Simulation summary

MoS2, recoiling S atom, 2H polytype, bonded to 3 Mo, 150-atom cell at 0 K, at r2SCAN+rVV10's lattice, kicked about 3° off the line of one of its bonds, towards that neighbour, 3° from pointing at a bonded neighbour, 47° from the c axis, on a line that passes 0.1 Å from the Mo atom 2.4 Å ahead; r2SCAN molecular dynamics (remark: not checked against measurements); threshold displacement energy (for any lasting damage) 23.7 eV; threshold displacement energy (for a Frenkel pair, not necessarily of the struck atom) 23.7 eV
Sb2Te3, recoiling Sb atom, tetradymite structure, bonded to 6 Te, 140-atom cell at 0 K, at r2SCAN+rVV10's lattice, kicked about 3° off the line of one of its bonds, towards that neighbour, 3° from pointing at a bonded neighbour, 54° from the c axis, on a line that passes 0.1 Å from the Te atom 3.0 Å ahead; r2SCAN molecular dynamics (remark: not checked against measurements); threshold displacement energy (for any lasting damage) 13.7 eV; threshold displacement energy (for a Frenkel pair, not necessarily of the struck atom) 13.7 eV